When InAl₂Sb₃ (space group P3m1) is calculated with SCAN (remark: doubtful: it includes the strain energy of another functional's geometry), the enthalpy of formation is -0.19 eV per atom.
We ran r2SCAN+D4 on a neutral H interstitial in cubic perovskite RbZnF₃ (space group Pm3̄m) (35-atom cell, from the pure elements) (remark: doubtful: it includes the strain energy of another functional's geometry) and found that its E_form is 3.66 eV.
When the (010) surface of SnSiO4 (space group Cmmm) (15.9 Å film) is calculated with PBE0@PBE, the conduction band minimum below the vacuum level is 4.57 eV.
When Co₂NiSi₆(112̄0) (space group P3̄m1) (3.8 Å film) is calculated with r2SCAN+rVV10, the work function φ is 4.82 eV.